Simulation summary

Compound	Case	Theory	Remark	Ea of the reverse step, with the products adsorbed apart as the reference [eV]
the reaction Si3H8* → SiH3SiHSiH3* + H* on Si-terminated tetragonal MoSi2(112) precovered with 6.5 Br per nm²	1.24 nm² cell	rev-vdW-DF2	this method missed its lab check on clean surfaces' barriers; the surface itself rearranges; the layer rearranges into a higher form than its reference, and a lower one may exist; the layer has a lower arrangement that the search missed	1.27